Calculated properties

Within PET-OMAD-S (machine-learned potential), PbSi3C3Sn (P3m1) is found to have an elastic constant C11 of 235.4 GPa, an elastic constant C12 of 78.86 GPa, an elastic constant C13 of 16.21 GPa, an elastic constant C33 of 110.3 GPa and an elastic constant C44 of -27.85 GPa.
ordered Nb0.25Ta0.75Si (Pmmm, no. 47) (under 10 GPa) was studied in PBEsol, where its density of states within about 0.2 eV of the Fermi level equals 0.398 states/eV per atom.
ordered NbWAs1.5P2.5 (Cm, no. 8) (ε_[010] = +1%, uniaxial) was studied in r2SCAN, where its energy relative to the unstrained cell equals 1.130 meV/atom and its uniaxial stress, positive in tension equals 2.012 GPa.
MnCoB2 (Pmn21, no. 31) was studied in revPBE, where its density of states within about 0.2 eV of the Fermi level equals 0.500 states/eV per atom, its spin polarisation near the Fermi level equals -47.61 % and its largest spin moment on one atom equals 1.642 μB.